Calculated properties

r2SCAN gives LaScFe2Ge2C (Cm) an EF-referenced center of mass of the occupied C 2p partial DOS of -3.56 eV.